Computed values

r2SCAN+rVV10 predicts that the reaction O-H* + LaCp3 → O-La(C5H5)2* + CpH (LaCp3 = tris(cyclopentadienyl)lanthanum) at a full inhibitor layer of (dimethylamino)trimethylsilane (bound by SiMe3(NMe2) + H* → SiC3H9* + C2H7N; 2.5 per nm²), less one molecule per cell, on amorphous HfO2 with 6.7 OH per nm² (1.19 nm² cell) (remark: one patch of a glass that a learned potential made) has a reacting H-C distance at the transition state of 1.37 Å, a reacting La-O distance at the transition state of 2.44 Å, a reacting O-H distance at the transition state (shortest of 3) of 0.96 Å, a reacting O-H distance at the transition state (longest of 3) of 4.08 Å, a reacting La-C distance at the transition state (shortest of 5) of 2.93 Å and a reacting La-C distance at the transition state (longest of 5) of 3.24 Å.